{"formula": "tetragonal NbTiSr2O6", "sg": "P4/mmm", "xc": "DFT-PBE", "E_f [eV/atom]": -3.03}
{"formula": "tetragonal LaLiSb2O7", "sg": "I-4m2", "xc": "DFT (LDA)", "E_f [eV/atom]": -2.27}